Simulation summary

When a sheet of ScSbSeTe2 (R3m) (3 layers) is calculated with PBE+D3(BJ), the average nearest-neighbor distance is 2.873 Å, the thickness between the outermost atoms is 26.59 Å and the mean spacing of neighbouring layers is 9.826 Å. When MoTaSe₄ (Pmmn, orthorhombic) is calculated with optB88-vdW (remark: doubtful: it includes the strain energy of another functional's geometry), the ΔE_f is -0.72 eV/atom. When Sb substituting for Se in Zn₂Mg₂S₃Se (P3m1, trigonal) (+1.6% biaxial strain in the (0001) plane (indexed on the ordered cell), 1 in 4) is calculated with PET-OMat-S (machine-learned potential), the energy of substitution is 2.41 eV. We ran MACE-MPA-0 (machine-learned potential) on neutral Zn on the Al site (next to 10 Al and 2 Zn) in Al₅Zn₂ (C2/m, monoclinic) (35-atom cell, Zn-rich growth conditions) and found that its ΔE_f is 0.12 eV. We ran MACE-MPA-0 (machine-learned potential) on neutral Al on the In site in Al₃InC₃ (P6̄m2, hexagonal) (28-atom host supercell, chemical potentials taken from the elemental phases) and found that its ΔE_f is -0.55 eV. We ran PET-OMAD-S (machine-learned potential) on As substituting for C (site 1 of 4) in SnSi₃C₄ (P3m1, trigonal) (-1.5% biaxial strain in the (0001) plane (indexed on the ordered cell), 1 in 16) and found that its energy of substitution is 2.63 eV. In experiments on Cd (γ), the density is 8650 kg/m³. We ran DFT (PBE) on face-centered cubic elemental cadmium and found that its unit-cell edge length a is 4.513 Å, its calculated density is 8.124 g/cm^3, its average nearest-neighbor distance is 3.191 Å and its average bond length from Cd to its 12 closest atoms is 3.191 Å. We ran DFT (PBEsol) on a (001) slab of NaTl (sodium thallide) (Fd3̄m, cubic) (9.3 Å slab) and found that its WF is 2.89 eV. We ran DFT (PBE) on Co substituting for Al in ZnAl₂O₄ (zinc aluminate) (I4₁/amd, tetragonal) (substituted fraction x = 1/8) and found that its energy of substitution is 4.95 eV. When CuNiCo₂ (Pmm2, orthorhombic) is calculated with DFT (PBE) (remark: doubtful: it includes the strain energy of another functional's geometry), the ΔE_f is 0.11 eV/atom. We ran DFT (PBEsol) on Nb6InPb (Pm-3) and found that its calculated E_gap is 0.00 eV. When the ZrSSe (110) surface (Imma, orthorhombic) (10.7 Å slab) is calculated with PET-OMat-S (machine-learned potential), the γ_surf is 0.40 J m⁻². We ran PBE+D3(BJ) on W₂S₃Se (P2/m, monoclinic) (remark: doubtful) and found that its electron band mass is 0.56 m_e. When the ZnHgSSe (112̄0) surface (R3m, rhombohedral) (8.3 Å slab) is calculated with HSE06 hybrid DFT, the ionization potential (IP) is 6.35 eV. We ran MACE-MPA-0 (machine-learned potential) on the (010) surface of FeCoNi (Imm2) (5.3 Å film) and found that its γ_surf is 2.40 J m⁻². When NiCo₃Rh (Imm2, orthorhombic) is calculated with DFT (PBE) (remark: doubtful: it includes the strain energy of another functional's geometry), the ΔE_f is 0.05 eV/atom. Experimentally, SiO2 (P3121) has a formation enthalpy of -910.7 kJ/mol, or -3.1463 eV/atom (low quartz (α), 298 K). We ran SevenNet-l3i5 (machine-learned potential) on alpha-quartz SiO2 (P3121) and found that its ΔE_f is -2.79 eV/atom. We ran HSE06@PBE on a two-dimensional crystal of B₂CSe (remark: doubtful) and found that its ionization potential (IP) is 4.23 eV. When a neutral vacant S site (next to 2 Hf and 1 Ti) in TiHfS₂Se₂ (Pm, monoclinic) (24-atom host supercell, chemical potentials taken from the elemental phases) is calculated with r2SCAN+D3(BJ), the ΔE_f is 3.55 eV. We ran DFT-LDA on AgGaO2 (P3m1) (remark: doubtful) and found that its density of states N(E) averaged over approximately E_F ± 0.4 eV is 0.163 states/eV per atom. We ran DFT-LDA on Sb substituting for Ge (site 6 of 7) in SnGe₇ (R3m, rhombohedral) (substituted fraction x = 1/28) (remark: doubtful) and found that its density of states N(E) averaged over approximately E_F ± 0.4 eV is 0.123 states/eV per atom. We ran DFT (PBE) on the Co₃Mn (110) surface (Pmmm, orthorhombic) (4.0 Å slab) and found that its calculated E_gap is 0.00 eV. When the wurtzite zinc monosulfide (112̄0) surface (P6₃mc, hexagonal) (5.7 Å slab) is calculated with PBE+D4 (remark: doubtful: it includes the strain energy of another functional's geometry), the γ_surf is 0.64 J m⁻². We ran r2SCAN+D3(BJ) on a two-dimensional crystal of Sn₂ZrS₆ (C2/m, monoclinic) (1-layer) and found that its electron affinity is 5.61 eV.